C3H9Al3NO14P3 (Cc); r2SCAN+rVV10; single-crystal elastic constant C11: 91.6 GPa; single-crystal elastic constant C12: 29.0 GPa; single-crystal elastic constant C13: 18.3 GPa; single-crystal elastic constant C22: 82.5 GPa; single-crystal elastic constant C23: 22.9 GPa; single-crystal elastic constant C33: 68.5 GPa
Sn₄PtIr₃Mg₂ (P-4m2, #115); DFT-r2SCAN; single-crystal elastic constant C11: 134 GPa; single-crystal elastic constant C12: 104 GPa; single-crystal elastic constant C13: 106 GPa; single-crystal elastic constant C33: 214 GPa; single-crystal elastic constant C44: 19.4 GPa; single-crystal elastic constant C66: 43.3 GPa